Computed values

With WC, we obtain for a neutral Si vacancy (site 5 of 8) in SnGe$_{2}$Si$_{4}$ (R3m) (42-atom simulation cell) (remark: doubtful: a label or description may not fit the structure that was computed) a computed energy gap between occupied and unoccupied states of 0.000 eV. Calculations on Cu on the Hg site (next to 3 Se and 1 Te) in HgZnSeTe (R3m) (1 out of 8) with GGA-PBEsol yield a computed energy gap between occupied and unoccupied states of 0.000 eV. Calculations on Se on the N site in rock salt yttrium nitride (1 out of 27) with GGA-PBEsol yield a computed energy gap between occupied and unoccupied states of 0.000 eV. With HSE06 hybrid DFT, we obtain for P on the Se site in YAgOSe (R$\bar{3}$m) (1 out of 8) a computed energy gap between occupied and unoccupied states of 0.000 eV. With HSE06+D3(BJ), we obtain for a neutral Se-on-Ga antisite (site 4 of 4) in Ga$_{4}$Se$_{3}$S (C2/m) (32-atom simulation cell) a computed energy gap between occupied and unoccupied states of 0.878 eV, a net spin magnetic moment per cell of 1 μB and a maximum local spin moment of 0.394 μB. Calculations on a neutral N vacancy in LiSr4B3N6 (Im-3m) (28-atom cell) with DD-RSH-CAM yield a computed energy gap between occupied and unoccupied states of 0.000 eV, a net spin magnetic moment per cell of 1 μB and a maximum local spin moment of 0.103 μB. With HSE06 hybrid DFT, we obtain for Zr substituting for La in La2FeSnO6 (R-3) (1 in 6) (remark: not the ground state) a computed energy gap between occupied and unoccupied states of 1.821 eV, a net spin magnetic moment per cell of 13 μB and a maximum local spin moment of 4.149 μB. With HSE06 hybrid DFT, we obtain for a neutral Te-on-Li antisite (6-fold site) in Li2MnTeO6 (C2) (30-atom cell) a computed energy gap between occupied and unoccupied states of 2.067 eV, a net spin magnetic moment per cell of 10 μB and a maximum local spin moment of 3.419 μB. With vdW-DF-cx, we obtain for Si on the In site in InAsS (P2$_{1}$/m) (1 out of 8) a computed energy gap between occupied and unoccupied states of 0.000 eV. With HSE06 hybrid DFT, we obtain for Co on the Zr site in zirconium trisulfide (P2$_{1}$/m) (1 out of 8) a computed energy gap between occupied and unoccupied states of 0.452 eV, a net spin magnetic moment per cell of 1 μB and a maximum local spin moment of 2.142 μB. Calculations on vanadium on the Ge site in Ga$_{2}$GeO$_{5}$ (Pnnm) (1 out of 4) with HSE06 hybrid DFT yield a computed energy gap between occupied and unoccupied states of 2.952 eV and a net spin magnetic moment per cell of 1 μB. Calculations on a neutral F vacancy in Na3MoO3F3 (R3) (30-atom cell) with DSH yield a computed energy gap between occupied and unoccupied states of 4.158 eV and a net spin magnetic moment per cell of 1 μB.